## encounter complex in the gas-phase protolytic reaction of Ta(OH)3F2 with H2O yielding Ta(OH)4F and HF, calculated as a singlet
r²SCAN-D4//ωB97X-D3(BJ) results
remark: not checked against measurements
H(298 K) − ΣH(free reactants, 298 K): -61.2 kJ/mol

## the product complex of the gas-phase protolysis PtF5I + HI → PtF4I2 + HF, triplet
PBE0-D3(BJ)//ωB97X-D3(BJ) results
remark: not checked against measurements; strong spin-orbit coupling is left out
H(298 K) − ΣH(free reactants, 298 K): -213.0 kJ/mol

## encounter complex in the gas-phase protolytic reaction of In(CH3)Cl2 with HCl yielding InCl3 and CH4, calculated as a singlet
PBE0-D3(BJ)//ωB97X-D3(BJ) results
remark: not checked against measurements
H(298 K) − ΣH(free reactants, 298 K): -28.5 kJ/mol

## the product complex of the gas-phase ligand exchange CoCl2 + Al(C2H5)3 → Co(C2H5)Cl + Al(C2H5)2Cl, quartet
r²SCAN-D4//ωB97X-D3(BJ) results
remark: not checked against measurements
H(298 K) − ΣH(free reactants, 298 K): -176.2 kJ/mol

## the reactant complex of the gas-phase ligand exchange Rh(EtCp)(chd) + Al(CH3)3 → Rh(CH3)(chd) + Al(EtCp)(CH3)2, singlet; chd: 1,3-cyclohexadiene
r²SCAN-D4//ωB97X-D3(BJ) results
remark: not checked against measurements
H(298 K) − ΣH(free reactants, 298 K): -24.1 kJ/mol

## reactant complex of the gas-phase ligand exchange Ir(hfac)(CO)2 + BH3 → IrH(CO)2 + BH2OC(CF3)(CHC(CF3)(O)), singlet; hfac: hexafluoroacetylacetonate
PW6B95-D3(BJ)//ωB97X-D3(BJ) results
remark: not checked against measurements
H(298 K) − ΣH(free reactants, 298 K): -48.1 kJ/mol

## encounter complex in the gas-phase protolytic reaction of Sn(NH2)Cl with NH3 yielding Sn(NH2)2 and HCl, calculated as a singlet
r²SCAN-D4//ωB97X-D3(BJ) results
remark: not checked against measurements
H(298 K) − ΣH(free reactants, 298 K): -63.0 kJ/mol

## pre-abstraction complex for AlH(CH3)2 + F → AlH(CH2)(CH3) + HF (gas phase), in the doublet electronic state
r²SCAN-D4//ωB97X-D3(BJ) results
remark: not checked against measurements
H(298 K) − ΣH(free reactants, 298 K): -369.7 kJ/mol